Calculated properties

## GeO2 in P3121, Hf migration by the interstitial mechanism, α-quartz, charge +4
HSE06 results
migration barrier E_m in the [0 0 1] direction: 1.11 eV

## GaN in P63mc, interstitial Zr (Zr_i) diffusion, wurtzite, q=+4
r2SCAN results
remark: In r2SCAN a form with the displaced host atom further from the guest, or the host further rearranged, lies up to 0.2 eV below the lowest compact form
2D migration barrier in the (0 0 1) plane: 1.36 eV
upper bound on the 3D migration barrier: 2.09 eV

## CuAu-type CuInS2, vacancy-mediated Cu self-diffusion, ion charge: 1, path: the easiest
HSE06 on a learned potential's paths results
barrier height for migration: 1.20 eV

## WSe2 in P63/mmc, interstitial Ga (Ga_i) diffusion, bulk 2H, q=+1
r2SCAN results
remark: r2SCAN's barrier changed by -0.13 eV from the smaller supercell to the larger, so it may not be converged in the cell's size
2D migration barrier in the (0 0 1) plane: 1.36 eV
upper bound on the 3D migration barrier: 4.17 eV

## TiO2 in I41/amd, Ge migration by the vacancy mechanism, anatase, on Ti's site, paired with a vacancy of Ti, charge -4
HSE06 results
remark: The r2SCAN search in 96 sites also met a path whose top is at only about 2.0 eV
2D migration barrier in the (1 0 -1) plane: 2.35 eV
highest transition-state energy among solute hops: 2.35 eV

## BN, Li migration by the interstitial mechanism, zinc-blende, charge +1
HSE06 results
remark: this method missed its lab check
three-dimensional diffusion barrier: 1.79 eV

## Si in Fd-3m, vacancy-assisted diffusion of substitutional Sb on Si sites, diamond-cubic, q=+1
r2SCAN results
three-dimensional migration energy: 1.22 eV

## HfSiO4, interstitial N (N_i) diffusion, zircon-type, q=-3
r2SCAN results
remark: this method missed its lab check
activation energy for migration along [0 1 0]: 1.64 eV